{"formula": "tetragonal Ag1 O4 Ru1", "sg": "I4₁/a", "xc": "AM05", "electronic DOS in a window of about ±0.4 eV centered on the Fermi energy [states/eV per atom]": 0.504}
{"formula": "Ta4TiVO12", "sg": "Cm", "xc": "PBEsol", "electronic DOS in a window of about ±0.4 eV centered on the Fermi energy [states/eV per atom]": 0.391, "near-EF spin polarization [%]": 2.59, "maximum spin magnetic moment on a single atom [μB]": 1.945}